C₂₂H₂₄Cl₂N₂O₄ (P1̄)
functional: r²SCAN+rVV10
mean Bader basin volume (C): 9.6 Å³
mean Bader basin volume (H): 6.1 Å³
mean Bader basin volume (O): 16.8 Å³
mean Bader basin volume (N): 13.4 Å³
mean Bader basin volume (Cl): 30.2 Å³